First-principles data

According to HSE, TiRh₄Pt₄ [Cm] has a theoretical VBM–CBM gap of 0.00 eV. At the r²SCAN level, LaV₂Fe₉ [R3̄m] shows a magnetic moment on the lanthanum atom of -0.28 μ_B and a magnetic moment on the vanadium atom of -2.45 μ_B. According to HSE, C₁₀H₁₄N₃O₈P [P1̄] has a theoretical VBM–CBM gap of 3.02 eV. At the r²SCAN level, YAlSn₂ [P4/mmm] shows a theoretical VBM–CBM gap of 0.00 eV. At the r²SCAN shifted to the HSE06 gap level, CsBO₂ (caesium metaborate) [R3̄c] shows a direct absorption edge (α = 1 μm⁻¹) of 6.26 eV, a theoretical E_onset − Eg of 0.75 eV, a direct absorption edge (α = 10 μm⁻¹) of 7.52 eV, a direct absorption coefficient at 589 nm of 0.00 per μm and a maximum theoretical PV efficiency for a 0.5-micrometer-thick absorber (direct absorption only) of 0.0 %. At the r²SCAN level, Th₃Ga₂ [P4/mbm] shows an occupation n_4p per Ga atom of 2.1 and a DOS-weighted average of E − EF over occupied Ga 4p states of -1.63 eV. At the r²SCAN level, Ca₂CuSi₃ [Fmmm] shows an elastic shear modulus of 57.9 GPa, a Young's modulus of 138 GPa, a Poisson's coefficient ν of 0.19, a mass density of 3.12 g/cc, a K of 69.1 GPa and a universal anisotropy of 0.72. At the r²SCAN level, EuNi4B [P6/mmm] shows a formation energy of -0.29 eV/atom.